With mBEEF, we obtain for Rh$_\text{Ir}$ (13-fold site) in iridium silicide Ir$_3$Si in I4/mcm, #140 (dopant: Rh, 4.17%) a density of states within about 0.4 eV of the Fermi level of 0.579 states/eV per atom.
With rVV10, we obtain for CaB$_2$N$_4$H$_{16}$ in C2/m, #12 a lattice constant a of 9.826 Å, a lattice constant b of 8.514 Å and a lattice constant c of 4.622 Å.